Calculated properties

crystal & space group & case & theory & remark & result \\
\hline
aqueous-phase Ge–O bond scission in the cluster model Ge(GeH$_{3}$)$_{3}$–OGeH$_{3}$ of native GeOx, etchant HF$_{2}$⁻ & - & plus 3 explicit H2O, etchant conc. 1 M, proceeding associatively & PBE0-D3(BJ)/SMD//B3LYP-D4 & this method missed its lab check & Gibbs free energy of the reactant complex relative to the separated reactants at 25 °C 24.0 kJ/mol; ΔG of the adduct intermediate with respect to the separate reactants at 25 °C 46.9 kJ/mol; Gibbs energy of the second transition state relative to the separated reactants (Ge-F forms, Ge-O breaks and H transfer, 25 °C) 72.3 kJ/mol; ΔG$_{PC}$ relative to isolated reactants (T = 25 °C) 26.9 kJ/mol \\
the reaction CH2C* → CH2* + C* on Al-terminated NiAl(100) & - & - & r²SCAN+rVV10//rev-vdW-DF2 & the same calculation in rev-vdW-DF2 missed its lab check & transition-state energy relative to the adsorbed reactant 1.52 eV \\
h-boron nitride & - & Si–vacancy complex (Si$_{\mathrm{B}}$–V$_{\mathrm{N}}$), q = +1, S = 1/2, approximately C2 symmetry, experimental lattice & DD-PBE0 on HSE06 geometries & - & net spin magnetization summed over all B sites 0.67 electrons; net spin magnetization summed over all N sites 0.16 electrons; net spin magnetization summed over all Si sites 0.17 electrons \\
gold (Au) & Fm$\bar{3}$m & B–vacancy complex, B neighboring 5 Au, incl. vacancy formation, μ_B from B$_{2}$H$_{6}$ with H$_{2}$ as product & RPBE on rescaled r²SCAN geometries & not checked against measurements & heat of solution without zero-point correction 2.05 eV; energy of solution corrected for zero-point vibrations using r2SCAN frequencies 1.71 eV \\
interfacial Pd in the Ir(111)/SiO$_{2}$(0001) coincidence interface (crystalline SiO$_{2}$, α-quartz structure, O-terminated) & - & area per solute 0.83 nm², supercell with 13:4 surface cells, rotation angle 13.9°, in-plane strains in SiO$_{2}$ of -0.4% and -0.4% & r2SCAN & this method missed its lab check; an idealized interface, with no sites tried inside the SiO2; the partner has distorted; the fracture surfaces are metastable; the bare oxygen-rich face may have a lower form & change in Griffith work of interfacial separation per solute atom (Rice-Wang, negative if embrittling), solute on the iridium fracture surface 0.38 eV; segregation-induced change in ideal work of fracture per unit area, solute ending up on the Ir fracture surface 0.07 J/m^2 \\
V_Se+N near the a-Al$_{2}$O$_{3}$/1L-WSe$_{2}$ interface & - & 1.6 Å inside the WSe$_{2}$ monolayer, measured from interface 1 & HSE06+D3(BJ) & one site in one model; shallow levels aren't counted; includes a wider rearrangement of the stack & stable defect charge at E$_{F}$ = E$_{V}$ of 1L-WSe$_{2}$ 0.00 e; net charge of the most stable defect state when the Fermi level is aligned with the CBM of the WSe$_{2}$ monolayer -1 e \\
Ge–N bond breaking by OH⁻(aq) in the GeF$_{3}$-NH$_{2}$ cluster model of an oxidized Ge nitride surface & - & plus 3 explicit H2O, etchant conc. 1 M, proceeding associatively & DLPNO-CCSD(T)/CBS//B3LYP-D4 plus ωB97M-V/SMD solvation & this method missed its lab check & Δ‡G at 25 °C (greatest increase from the reactants or any preceding local minimum) 45.8 kJ/mol; base-10 logarithm of the per-bond Eyring rate in s⁻¹ at 25 °C and an etchant concentration of 1 mol L⁻¹ 4.8 \\
ferroelectric orthorhombic hafnium oxide & - & Zr–vacancy complex (Zr$_{\mathrm{Hf}}$–V$_{\mathrm{O}}$), charge +1, spin 1/2, on the O site with 3 Hf at a mean 2.10 Å, about C1 symmetry, nucleus: Zr with 6 O at 2.11 to 2.21 Å, part of the defect and with the most spin & r²SCAN on HSE06 geometries & the electron may be partly the host's own; the isotropic part lacks core polarization; in a test radical the isotropic part was over 25% off the all-electron value & axial hyperfine parameter b of ⁹¹Zr (defined by A∥ = a + 2b) -15.0 MHz \\
Ni(tmeda)Cl2 adsorbed on Ni/Si-terminated NiSi(111) precovered with 5.2 Cl per nm² & - & 1.54 nm² cell, tmeda: tetramethylethylenediamine & optB88-vdW//rev-vdW-DF2 & the same calculation in rev-vdW-DF2 missed its lab check on clean surfaces; the layer rearranges into a higher form than its reference, and a lower one may exist; the search may have missed a lower arrangement of the layer & ΔE$_{ads}$ (negative for stable adsorption) -1.41 eV \\
amorphous indium gallium zinc oxide with an atomic ratio of In:Ga:Zn = 2:1:1 & - & O atom (bonded to 3 In and 1 Zn; 3.05 Å from the defect) at an O vacancy (charge 0; the missing O was bonded to 1 In and 2 Ga; nearest metals Ga at 1.1 Å, Ga at 1.7 Å, In at 2.6 Å, In at 3.0 Å and Zn at 3.3 Å) & LAK on r²SCAN geometries & such values missed their lab check; a learned potential made the glass; the sign means little, as η is near 1 & NQCC C_Q for ¹⁷O 1.16 MHz \\
Al(Me-amd)(CH3)2 adsorbed on Ru(0001) & - & Me-amd: N,N'-dimethylacetamidinate & detailed balance with unit sticking on r²SCAN+rVV10//rev-vdW-DF2 & the same calculation in rev-vdW-DF2 missed its lab check on binding energies; a bond is so stretched that an adsorbate may be little more than its pieces; some starts fell apart, so it may be short-lived & lg(k$_{des}$/s⁻¹) at T = 400 °C -2.1 \\
single adatom of Zr at a step of type A (square microfacet) on Pt(111) & - & - & transition-state theory on RPBE with PBEsol's prefactor & the same calculation in r2SCAN+rVV10 missed its lab check on barriers; the adatom is metastable, as it's lower once it enters or rearranges the surface & per-path rate constant for interlayer hopping down the step at 25 °C 0.0012 s⁻¹; per-path rate constant for interlayer hopping down the step at 100 °C 1.4 s⁻¹; per-path rate constant for interlayer hopping down the step at 250 °C 4600 s⁻¹; per-path rate constant for interlayer hopping down the step at 400 °C 400000 s⁻¹ \\
InAlP2 (P-4m2) with Be on 12.5% of the In sites (1.4×10²¹ cm⁻³) & - & ordered alloy, periodic array of neutral dopants, at the undoped r2SCAN lattice & r2SCAN & the same calculation in HSE06 missed its lab check & SOC correction to m*$_{opt}$ for the undoped host with rigid bands filled to the same hole density 4 % \\
reaction Cu(P(CH3)3)(acac)* → Cu(acac)* + P(CH3)3* on Al-terminated θ-CuAl2(001) precovered with 16.4 H per nm² & - & 1.83 nm² cell, acac: acetylacetonate & r²SCAN+rVV10//rev-vdW-DF2 & the same calculation in rev-vdW-DF2 missed its lab check on clean surfaces' barriers; the saddle has no imaginary mode on a rigid slab; the surface itself rearranges; the layer rearranges into a higher form than its reference, and a lower one may exist; may include a further rebuilding of the surface; the clean surface's value is doubtful & transition-state energy relative to that on the clean surface, both referenced to the gas phase 1.36 eV \\
interstitial C near the interface of SiO2 on 4H-SiC(11-20) & - & 0.7 Å into the amorphous SiO2 from interface 2, bonded to 1 C + 1 O at charge +2, bonded to 1 C + 1 O + 1 Si at charge -2 & HSE06 & one site in one model; shallow levels aren't counted & most stable defect charge state at the valence-band edge of 4H-SiC 2 e; stable defect charge in the n-type limit (E$_{F}$ = E$_{CBM}$) of 4H-SiC -1 e \\
hydroxylated monoclinic ZrO2(-111), with 4.5 bridging OH per nm² & - & surface Zr atom (bonded to 6 O; 1.9 Å below the adsorbate-free surface's top heavy atom) beside reacted Ta(NMe2)5 (turned into C10H31N5Ta (with H from the slab, on O)), coverage 0.75 per nm² & HSE06 ΔSCF on r²SCAN+rVV10 geometries & its lab check passed, but had no case like this; its calibration, in a metal, may not carry over; other products may be lower; less sure for a transition metal in a compound & Zr 3d5/2 BE (vs. E$_{vac}$ of the adsorbate-free surface, one-point calibration to experiment) 186.16 eV \\
slab model of the orthorhombic Pca21 Hf$_{0.5}$Zr$_{0.5}$O$_{2}$ (001) surface (free-standing, 6 cation layers) & - & P ∥ c, Hf/Zr layer-ordered, 1×2 supercell, passivated by 2 OH⁻ on the +P face and 2 H⁺ on the −P face, 2 Ga_Hf + 1 V_O per 53 Å², dopants in the top cation layer of the −P face & r²SCAN+rVV10 & not checked against measurements; includes a lasting rearrangement of the host; sensitive to the arrangement of H; the k-mesh can miss a band edge & ionisation potential at the positive polar surface 6.62 eV; ionisation energy I of the surface with negative bound charge 5.63 eV; electron affinity of the positive polar surface 2.94 eV; electron affinity (negative polarization face) 1.96 eV; theoretical bandgap energy (counting any surface states) 3.67 eV \\
the reaction Cu(hfac)(vtms)(g) + 3/2 (CH3)3CNH2(g) → Cu(s) + 1/2 Hhfac(g) + vtms(g) + 3/2 CH3C(CH2)CH3(g) + 3/2 HCN(g) + CO(g) + 3 HF(g) & - & Hhfac: hexafluoroacetylacetone (enol), hfac: hexafluoroacetylacetonate, vtms: vinyltrimethylsilane, SiC5H12 & RPBE//rev-vdW-DF2 & this method missed its lab check, putting depositions too far uphill & electronic contribution to the reaction energy 2.27 eV; reaction free energy at 200 °C with each gas at 1 bar -2.87 eV; reaction free energy at 300 °C with each gas at 1 bar -3.83 eV; reaction free energy at 400 °C with each gas at 1 bar -4.79 eV \\
β-silicon nitride & - & O–Si complex (O$_{\mathrm{N}}$–Si$_{\mathrm{N}}$), charge -1, spin 1/2, on the N site with 3 Si at a mean 1.74 Å and the N site with 3 Si at a mean 1.74 Å, about C1 symmetry, nucleus: N with 3 Si at 1.65 to 1.75 Å, 1.75 Å from the atom with the most spin & HSE06 & - & spin-up minus spin-down p occupation in the atom's PAW sphere 0.019 electrons \\
aqueous SiH$_{2}$(GeH$_{3}$)-GeH$_{3}$ + HF$_{2}$⁻ reaction (Si–Ge cleavage, SiGe cluster model) & - & plus 6 explicit H2O, etchant conc. 1 M, proceeding associatively & ωB97M-V/SMD//B3LYP-D4 & this method missed its lab check; no saddle was found, so a constrained structure stands in for it & electronic energy of TS2 (Si-Ge bond cleavage) relative to the separated reactants 36.2 kJ/mol; relative electronic energy of TS3 (Si-F bond formation with one H transfer) vs. separated reactants 50.4 kJ/mol \\
a Si vacancy near the interface of Si2N2O on Si(001) & - & 0.9 Å into the Si from interface 2, at a site bonded to 1 N + 1 O + 2 Si & HSE06 & one site in one model; shallow levels aren't counted; the carrier is trapped on other atoms nearby; a broken-symmetry spin state & energetically favored charge state with E$_{F}$ at the VBM of silicon 1 e; charge state of lowest formation energy at the Si conduction band minimum -1 e \\
amorphous gallium zinc oxide with an atomic Ga:Zn ratio of 1:5 & - & O atom (bonded to 2 Ga and 1 Zn at 1.83 to 2.07 Å), melt-quench model no. 7, without defects & LAK on r²SCAN geometries & such values missed their lab check; a learned potential made the glass & NQCC C_Q for ¹⁷O 5.16 MHz \\
cobalt aluminide (CoAl) & Pm$\bar{3}$m & randomly distributed C interstitials, defect-to-lattice-site ratio 6.1:100, initial spin moments aligned parallel, no thermal displacements, directional average & LDA + Kubo-Greenwood on PBEsol geometries & not checked against measurements; functionals differ widely on it; not fully relaxed & single-spin-channel residual resistivity ρ$_{0}$ (spin parallel to the initial magnetisation) 220 μΩ-cm; residual electrical resistivity of the down-spin subband alone (initial moments taken as spin up) 300 μΩ-cm \\
the reaction Ir(EtCp)(chd)* → Ir(cyclo[CH2CHCHCHCHCH])(EtCp)* + H* on Ir(211) precovered with 7.7 O per nm² & - & 1.82 nm² cell, chd: 1,3-cyclohexadiene & rev-vdW-DF2 & a lower path may have been missed & TS C···H distance (bond cleavage) 1.59 angstrom; magnitude of the imaginary vibrational wavenumber at the saddle point, slab kept rigid 698 cm-1; q$_{ads}$(TS), net Bader charge 0.39 e; ΔZPE‡ (forward) -0.08 eV \\
gaseous NiCl & - & name: nickel monochloride & binary-encounter-Bethe (BEB) theory on Hartree-Fock orbitals with an ωB97M-V threshold & not checked against measurements; its ionization threshold is unsure; an electronic state is unsure & electron-impact total ionization cross section (TICS) at 10 eV 0.0875 Å²; electron-impact total ionization cross section (TICS) at 12 eV 0.575 Å²; electron-impact total ionization cross section (TICS) at 15 eV 1.64 Å² \\
(101) surface of α-cristobalite SiO$_{2}$ with 4.9 Q³ silanols/nm² & - & band of the bend of OH bonded to Si (the highest in wavenumber of 3 such; one mode per cell) at the reacting site before the step Zr-O-H* + HfCl4 → Zr-O-HfCl3* + HCl (earlier: ZrCl4 binds at O-H and loses Cl as HCl, then H2O replaces the grafted group's Cl with OH, releasing HCl (three times)), in-plane cell area of 1.6 nm² & PBEsol & not checked against measurements; rough, from few k-points & absolute IR intensity A per cell (E ∥ surface, both directions summed) 44 km/mol \\
Mo(110) with 0.5 ML O in threefold hollows, (2×1) & - & recoil ejection of Mo from the surface, Mo launched straight out along the surface normal, E$_{recoil}$ = 11.75 eV, 10×Mo-Mo + 2×Mo-O bonds, 1.12 Å under the highest atom, A = 1.12 nm², T = 0 K, one run & r²SCAN molecular dynamics & - & maximum restoring force on the Mo atom 4.86 eV/Å; upward displacement of the Mo atom at maximum force 0.50 angstrom; trajectory angle to the surface normal upon detachment of the molybdenum 29 degrees; lateral kinetic energy of the Mo atom as it clears the surface 0.24 eV; total kinetic energy of the slab atoms at the moment the Mo comes clear 1.70 eV; maximum atomic displacement in the slab as the Mo atom clears the surface 0.50 angstrom \\
gas-phase reaction Ta(CH$_{3}$)$_{3}$Cl$_{2}$ + CH$_{3}$SH → Ta(CH$_{3}$S)(CH$_{3}$)$_{2}$Cl$_{2}$ + CH$_{4}$ & - & - & ωB97X-D3(BJ) & - & length of the newly formed Ta–S bond in the first product 2.36 angstrom; first-product Mayer bond order for the newly created Ta–S bond 1.22; net atomic charge of Ta in the first product by Hirshfeld partitioning 0.62 e; r(H–C) for the bond formed in the second product 1.10 angstrom; H-C Mayer BO (bond formed, product 2) 1.00 \\
amorphous indium zinc oxide with an atomic In:Zn ratio of 2:1 & - & O atom (neighbours Zn at 1.97 Å (which has 4 O), In at 2.11 Å (4 O), In at 2.17 Å (6 O); 2.33 Å from the defect) at an O vacancy (charge +2; the missing O was bonded to 3 In and 1 Zn; nearest metals In at 2.1 Å, In at 2.2 Å, Zn at 2.3 Å, In at 2.7 Å and Zn at 3.2 Å), broadening = 1 eV, energy calibrated to expt. ZnO peak & r²SCAN with a full core hole & not checked against measurements; a learned potential made the glass; includes a lasting rearrangement of the glass & O K-edge XAS peak cross-section (1st of 5 peaks) 0.84 Mb; maximum cross-section σ$_{max}$ of O K-edge absorption peak 2 of 5 0.79 Mb; O K-edge absorption cross section at the 3rd of 5 peaks 0.77 Mb; oxygen K-edge X-ray absorption cross section at peak 4 of 5 0.44 Mb; oxygen K-edge X-ray absorption cross section at peak 5 of 5 0.36 Mb \\
the aqueous cleavage of the Si-O bond of Si(CH2CH2CF3)(OH)2-OSiH3 (a cluster model of a low-k film or a silane's monolayer) by HF & - & 3 further explicit waters, etchant at 1 mol/L, associative path & r²SCAN-D4/SMD//B3LYP-D4 & this method missed its lab check; the change with temperature is unreliable & base-10 logarithm of the per-bond Eyring rate in s⁻¹ at 80 °C and an etchant concentration of 1 mol L⁻¹ 2.8 \\
amorphous Ru$_{70}$Ta$_{30}$ with one Ru atom replaced by Ga & - & site-averaged & PBEsol on r²SCAN geometries & the same calculation in r2SCAN missed its lab check; a learned potential made the glass; sites were chosen for an easy hop of the host's atom & activation energy of the vacancy hop relative to that of Ru itself (difference in barriers minus vacancy binding) -0.51 eV \\
amorphous indium gallium zinc oxide with an atomic ratio of In:Ga:Zn = 4:2:3 & - & O atom (bonded to 2 In and 2 Ga; 3.08 Å from the defect) at an O vacancy with one H 2.7 Å away (charge -1; as H on metal; the missing O was bonded to 1 In, 1 Ga and 1 Zn; the metals nearest to the vacant site are Zn at 1.8 Å, In at 1.8 Å, In at 2.8 Å, In at 2.9 Å and Ga at 3.1 Å) & r2SCAN & such values missed their lab check; a learned potential made the glass; metals trap two of the electrons, and in HSE06 such forms are almost never as stable as charge +1; the sign means little, as η is near 1 & NQCC C_Q for ¹⁷O 1.86 MHz; asymmetry η$_{Q}$ of the quadrupole coupling tensor 0.96 \\